crystal & symmetry & system & method & remark & E$_{FS}$(H$_2$S dissociation, adjacent fragments, r²SCAN) [eV] \\
\hline
Hf3Ni7Si4 & C2/m & (112) surface & r2SCAN & on (112), next to Hf and Ni & -2.53 \\
(121) tetragonal Co$_4$Pt surface & I4/m, tetragonal & - & r2SCAN & on (121), next to Co & -1.85 \\
(111) cubic GdPd$_3$ surface & Pm$\bar{3}$m, cubic & - & r2SCAN & on (111), next to Gd and Pd & -1.91 \\
(100) monoclinic SrPd$_2$Bi$_2$ surface & P2$_1$/m, monoclinic & - & r2SCAN & on (100), S next to Pd and Sr, H to Pd & -1.28 \\
(110) orthorhombic Fe$_4$Ni$_5$Zn surface & Pmmm, orthorhombic & - & r2SCAN & on (110), next to Fe and Ni & -2.14 \\
La2Pt3GaSi4 & Ibam & (101) surface & r2SCAN & on (101), S next to Ga and La, H to La and Pt & -1.44 \\
(201) tetragonal La$_2$Pd$_2$In surface & P4/mbm, tetragonal & - & r2SCAN & on (201), S next to La, H to La and Pd & -2.34 \\
La3Pt4Al4 & Immm & (011) surface & r2SCAN & on (011), S next to La, H to Pt & -2.21 \\
(211) tetragonal Zr$_4$PtGa surface & I422, tetragonal & - & r2SCAN & on the ZrPt side of (211), next to Zr & -3.63 \\
(113) monoclinic Co$_3$Ni$_8$ surface & C2/m, monoclinic & - & r2SCAN & on (113), next to Co and Ni & -2.87 \\
(001) orthorhombic Gd$_2$Pt surface & Pnma, orthorhombic & - & r2SCAN & on (001), S next to Gd, H to Gd and Pt & -2.94 \\
Zr10Ir3Pt3 & P-62m & (0001) surface & r2SCAN & on the ZrPt side of (0001), S next to Zr, H to Pt and Zr & -2.79 \\